DFT results

| formula | space group | method | result |
|---|---|---|---|
| Al3Cu | Pm-3m, No. 221 | DFT (PBEsol) | bulk modulus K 100 GPa |
| ordered Sc0.75Ga0.25N | R-3m, No. 166 | DFT (LDA) | atomic volume 10.5 Å³/atom |
| ordered Ta0.5Nb0.5Si | P-6m2, No. 187 | DFT (PBEsol) | formation energy per atom 0.20 eV/atom |
| CNTaTi | P4/mmm, No. 123 | DFT (LDA) | bulk modulus K 338 GPa |